r2SCAN with semicore states gives an O atom (bonded to 4 In at 2.15 to 2.28 Å) in InGaZnO₄ in a low-density amorphous state at 5.53 g/cm³ (defect-free, melt-quenched sample 8) (remark: such values missed their lab check; a learned potential made the glass) a ¹⁷O quadrupole coupling constant (C_Q) of 3.27 MHz.